First-principles data

When AgCu2Al (Pmmn) is calculated with r²SCAN+SOC, the DOS within ~0.2 eV of EF is 0.316 states/eV per atom. When a 2D sheet of Mg2MnI6 (P-31m) (2 monolayers) is calculated with rVV10, the electron affinity is 4.22 eV. We ran DFT-HSE06 on a neutral selenium vacancy (site 8 of 8) in Cd5Zn3Se8 (Cm) (pure-element reservoirs, 32-atom supercell) (remark: doubtful: it includes the strain energy of another functional's geometry) and found that its defect formation energy is 2.99 eV. When calcium on the tantalum site in AlB2-type tantalum diboride (1-in-24 replacement) is calculated with DFT-r2SCAN, the length of lattice vector a is 3.092 angstrom, the unit-cell parameter c is 3.323 angstrom, the average distance from the dopant site to its 12 nearest neighbors is 2.461 angstrom and the change in average atomic volume is 0.656 %. When a sheet of TiF (R-3m) (2 layers) is calculated with DFT-r2SCAN, the DOS within ~0.2 eV of EF is 0.326 states/eV per atom. When YScInN3 (P4/nmm) is calculated with vdW-DF3-opt1, the theoretical maximum gap around the Fermi energy is 0.459 eV and the theoretical highest occupied to lowest unoccupied eigenvalue gap is 0.459 eV. We ran DFT-HSE06 on a neutral Y-on-Ba antisite in Ba2YAg3Bi4 (P-4m2) (30-atom cell, from the pure elements) (remark: doubtful: it includes the strain energy of another functional's geometry) and found that its defect formation energy is 1.69 eV. When TaW2ReSe8 (Pmm2) is calculated with r²SCAN+D3(BJ), the V/N is 20.5 Å³ per atom. We ran SG4 on magnesium on the indium site in La4InGa2 (R-3m) (1-in-4 replacement) (remark: doubtful: it includes the strain energy of another functional's geometry) and found that its substitution energy E_sub is 0.56 eV. We ran DFT-r2SCAN on the (11-20) Na2Ta2SeS3 surface (P3m1) (8.5 Å thick) and found that its theoretical energy band gap is 0.00 eV. When Au substituting for Mg in MgVO3 (Cmcm) (1 in 6) is calculated with DFT-HSE06, the length of lattice vector a is 5.311 angstrom, the unit cell dimension b is 10.19 angstrom, the unit-cell parameter c is 5.198 angstrom, the average distance from the dopant site to its 5 nearest neighbors is 2.527 angstrom and the change in average atomic volume is 1.761 %. When the (110) surface of Hf3SiN (Cmcm) (6.4 Å film) is calculated with DFT-PBEsol, the surface formation energy is 2.50 J m-2. We ran PET-MAD-S 1.6 (machine-learned potential) on VIr3In2 (P4/mmm) and found that its formation energy is -0.26 eV atom⁻¹. When Pb4AtI7 (Cm) is calculated with DD-r²SCANH, the theoretical energy band gap is 3.27 eV. When arsenic on the sulfur site in AgZn2InS4 (I-42m) (1-in-16 replacement) is calculated with DFT-r2SCAN, the length of lattice vector a is 5.578 angstrom, the unit-cell parameter c is 11.35 angstrom, the average distance from the dopant site to its 4 nearest neighbors is 2.476 angstrom and the change in average atomic volume is 0.678 %. We ran DFT-PBEsol on Zr2Pd2InSb (I-42d) (remark: doubtful) and found that its hole effective mass (harmonic mean over directions) is 0.701 m₀.